{"formula": "orthorhombic Mg2BaS3", "sg": "Immm, #71", "xc": "HSE06", "V/N [Å³/atom]": 23.0}
{"formula": "tetragonal Sn3S2Se", "sg": "P4/mmm, #123", "case": "on the lattice of Pb3S2Se", "xc": "r2SCAN", "computed electronic band gap [eV]": 0.00}
{"formula": "tetragonal AlGa2ZnCa", "sg": "I-4m2, #119", "case": "-1.5% biaxial strain in the (001) plane", "xc": "HSE06", "near-Fermi-level density of states (DOS, window half-width ≈ 0.2 eV) [states/eV per atom]": 0.165, "ΔE vs. the undeformed cell [meV/atom]": 4.201, "average in-plane stress (tensile positive) [GPa]": -2.400}
{"formula": "Sr2Ru4Si2AsP", "sg": "Amm2", "xc": "PBEsol", "remark": "doubtful: it relaxed to a cell whose proportions differ from the given one's by over 8%", "bulk modulus [GPa]": 96}
{"formula": "orthorhombic Sn2Rh4VNb", "sg": "Cmmm, #65", "xc": "WC", "remark": "not the ground state", "near-Fermi-level density of states (DOS, window half-width ≈ 0.4 eV) [states/eV per atom]": 0.736, "spin polarization P close to the Fermi level [%]": 36.12, "max. atomic spin moment ms [μ_B]": 1.521}
{"formula": "YLiSSe", "sg": "Cmm2", "xc": "MACE-MPA-0 (machine-learned potential)", "bulk modulus [GPa]": 55}
{"formula": "orthorhombic Al4PdNiRu4", "sg": "Amm2, #38", "case": "-1.5% uniaxial strain along [001], other dimensions held", "xc": "HSE06", "computed electronic band gap [eV]": 0.00}
{"formula": "orthorhombic NiFeMn", "sg": "Imm2, #44", "xc": "r2SCAN", "total magnetic moment per atom [Bohr magnetons per atom]": 2.31}
{"formula": "tetragonal ZnCdMn2O4", "sg": "I-42m, #121", "case": "on the lattice of Mg2CdZnO4", "xc": "TASK", "total magnetic moment per atom [Bohr magnetons per atom]": 1.25}
{"formula": "orthorhombic Zn3CdSe3Te", "sg": "Pmm2, #25", "xc": "PET-OMat-S (machine-learned potential)", "V/N [Å³/atom]": 26.6}
{"formula": "cubic ruthenium ditelluride (RuTe2)", "sg": "Pa-3, #205", "xc": "PET-OMAD-S (machine-learned potential)", "Hill-averaged shear modulus GH [GPa]": 72.71, "Hill-averaged Young's modulus [GPa]": 179.7, "elastic stiffness c11 [GPa]": 231.6, "elastic stiffness c12 [GPa]": 54.02, "elastic stiffness c44 [GPa]": 63.59, "VRH Poisson's ratio": 0.235}
{"formula": "Sr6AsP3", "sg": "Cm", "xc": "PBEsol", "D_calc [g/cm3]": 3.841, "mean nearest-neighbour distance [Å]": 3.062, "unit-cell edge length a [Å]": 15.93, "unit cell dimension b [Å]": 5.112, "lattice parameter c [Å]": 8.855, "interaxial angle β in the conventional cell [degrees]": 123.8}
{"formula": "trigonal V2HfBaO8", "sg": "P-3m1, #164", "xc": "LDA", "remark": "without LO-TO splitting", "highest Γ-point phonon frequency [1/cm]": 1013}
{"formula": "trigonal Pb2Pt3Ti3Si", "sg": "P3m1, #156", "xc": "HSE06", "computed smallest direct gap [eV]": 1.519}
{"formula": "trigonal Sn2NbCa3O9", "sg": "P-3m1, #164", "xc": "HSE06", "V/N [Å³/atom]": 12.9}
{"formula": "orthorhombic Co2NiFeGe8", "sg": "Immm, #71", "xc": "HSE06", "computed electronic band gap [eV]": 0.00}